| crystal | case | functional | remark | outward kinetic energy left to the fragment of 1 Zr, 3 Br and 1 O once it has escaped (estimated after a recoil of 12.04 eV) [eV] |
|---|---|---|---|---|
| originally bare monoclinic ZrO2(-111) on which O has been replaced by 2 Br at 5.3 per nm² | recoil ejection of ZrBr2 from the surface, outward-normal kick to the whole ZrBr2 group, 2 Zr-O and 2 Zr-Br bonds to the surface, Zr 1.93 Å below the highest atom, 1.33 nm² cell, 0 K | r2SCAN molecular dynamics | not checked against measurements; it probably comes clear as an ion, and the cost of making it neutral is counted; may be off, as the trajectory didn't conserve energy well | 0.53 |